We ran MS2 on cubic perovskite SrSnO3 (at 2.5 GPa) and found that its average electron effective mass is 0.21 mₑ.